First-principles data

gaseous BCl2(Me-amd), name: dichloro(N,N'-dimethylacetamidinato)borane; binary-encounter-Bethe (BEB) theory on G0W0 levels//ωB97X-D3(BJ) (remark: not checked against measurements); total electron impact ionisation cross-section at 70 eV: 24.0 Å²; total electron impact ionisation cross-section at 100 eV: 23.3 Å²; total electron impact ionisation cross-section at 200 eV: 18.3 Å²; total electron impact ionisation cross-section at 500 eV: 10.6 Å²; total electron impact ionisation cross-section at 1000 eV: 6.42 Å²
amorphous SiO2 with 4.1 F per nm², N atom (bonded to 3 H, and to Si of the surface; donating an H bond to F) of intact adsorbed NH3, coverage 0.69 per nm²; r²SCAN+rVV10 (remark: one small patch, and a learned potential made the glass; the surface is metastable, as it has a lower form); minimum N–H bond length: 1.01 angstrom; max. N-H bond distance: 1.02 angstrom; N(adsorbate)-Si(surface) bond distance: 2.03 angstrom; H···acceptor distance of the hydrogen bond donated to F: 2.01 angstrom; vertical distance above the highest heavy atom of the adsorbate-free surface: 0.2 angstrom